Bi4STeSe4 (Cm) by PET-MAD-S 1.6+D3(BJ) (machine-learned potential) → V/N 29 Å³ per atom
KTaN2 (#122), point defect V_Ta×, 32-atom cell by DFT-PBEsol → total spin magnetic moment of the cell 5 μB, highest spin magnetic moment among all atomic sites 0.629 μB
CaPtGa5 (P4/mmm), Cd substituting for Ga (12-fold site), 1 in 20 by DFT-HSE06 → density of electronic states g(E) within roughly 0.4 eV on either side of the Fermi level 0.257 states/eV per atom
GaBPSb (#8) by MS1 → density of electronic states g(E) within roughly 0.4 eV on either side of the Fermi level 0.054 states/eV per atom